First-principles data

r2SCAN+U run on MoPdF6 [R-3, rhombohedral] finished: formation energy = -2.25 eV per atom
r2SCAN+rVV10 run on TlB3O5 [C2/c] finished: density = 5.50 g/cm³, energy above competing phases = -18 meV/atom, cohesive energy = 6.32 eV/atom
r2SCAN+rVV10 run on Li2Mo3N2S4 [Cm] finished: formation energy = -0.97 eV per atom
r2SCAN+rVV10 run on CsZnP [P63/mmc] finished: density = 4.58 g/cm³, energy above competing phases = -79 meV/atom, cohesive energy = 2.55 eV/atom
r2SCAN+rVV10 run on K2VO6As [P1, triclinic] finished: formation energy = -2.12 eV per atom
r2SCAN run on SrMnPt2C4N4 [C2/m, monoclinic] finished: density = 5.34 g/cm³, energy above competing phases = 365 meV/atom, cohesive energy = 5.61 eV/atom, states at Fermi level = 0.16 per eV per atom
HSE06 run on NaLa2C3O9F [P-6m2, hexagonal] finished: calculated band gap = 6.02 eV
PBEsol+U+V (U and V by linear response) run on Dy2CoRuO6 [P21/c], element: Co (remark: 4f levels left out) finished: band gap by PBEsol+U+V = 2.32 eV